Calculated properties

According to MS2, rhombohedral CdAlSbSe (space group R3m) (-2% biaxial strain in the (0001) plane) has a volume of 27.9 Å³ per atom.